Computed values

1. Sr<sub>2</sub>OI<sub>2</sub> (Ibam, orthorhombic): diffusion Monte Carlo on cohesion (with LDA's fixed nodes) cohesive energy by diffusion Monte Carlo 4.20 eV per atom
2. ScHSe (P-6m2): diffusion Monte Carlo on cohesion (with LDA's fixed nodes) cohesive energy by diffusion Monte Carlo 4.35 eV per atom
3. NaCaP<sub>3</sub>O<sub>9</sub> (P-1, triclinic): diffusion Monte Carlo on cohesion (with LDA's fixed nodes) cohesive energy by diffusion Monte Carlo 5.31 eV per atom
4. NaAgF4 (C2/m): diffusion Monte Carlo on cohesion (with LDA's fixed nodes) cohesive energy by diffusion Monte Carlo 2.84 eV per atom
5. celestite (strontium sulfate): diffusion Monte Carlo on cohesion (with LDA's fixed nodes) cohesive energy by diffusion Monte Carlo 5.01 eV per atom
6. IF3 (Pnma): diffusion Monte Carlo on cohesion (with LDA's fixed nodes) cohesive energy by diffusion Monte Carlo 2.25 eV per atom
7. SbTeI (antimony telluroiodide) (P3m1, trigonal): diffusion Monte Carlo on cohesion (with LDA's fixed nodes) cohesive energy by diffusion Monte Carlo 2.31 eV per atom
8. antifluorite dimagnesium carbide: diffusion Monte Carlo on cohesion (with LDA's fixed nodes) cohesive energy by diffusion Monte Carlo 3.38 eV per atom
9. Na2MgI4 (Pnma): diffusion Monte Carlo on cohesion (with LDA's fixed nodes) cohesive energy by diffusion Monte Carlo 2.72 eV per atom
10. MgBe<sub>2</sub>P<sub>2</sub> (magnesium beryllium phosphide) (P-3m1, trigonal): diffusion Monte Carlo on cohesion (with LDA's fixed nodes) cohesive energy by diffusion Monte Carlo 3.54 eV per atom
11. YHSe (P-6m2, hexagonal): diffusion Monte Carlo on cohesion (with LDA's fixed nodes) cohesive energy by diffusion Monte Carlo 4.79 eV per atom
12. TaS<sub>2</sub>Cl<sub>2</sub> (C2/m, monoclinic): diffusion Monte Carlo on cohesion (with LDA's fixed nodes) cohesive energy by diffusion Monte Carlo 4.40 eV per atom
13. Y<sub>4</sub>C<sub>3</sub> (yttrium carbide) (I-43d, cubic): diffusion Monte Carlo on cohesion (with LDA's fixed nodes) cohesive energy by diffusion Monte Carlo 6.11 eV per atom
14. α-tellurium dioxide: diffusion Monte Carlo on cohesion (with LDA's fixed nodes) cohesive energy by diffusion Monte Carlo 3.52 eV per atom; vs measured: cohesive energy = 241.8 kcal/mol
15. Li3ScBr4Cl2 (C2): diffusion Monte Carlo on cohesion (with LDA's fixed nodes) cohesive energy by diffusion Monte Carlo 3.68 eV per atom
16. B<sub>4</sub>C (boron carbide) (Cm, monoclinic): diffusion Monte Carlo on cohesion (with LDA's fixed nodes) cohesive energy by diffusion Monte Carlo 6.46 eV per atom; vs measured: B4C (R-3m): cohesive energy = 3020 kJ/mol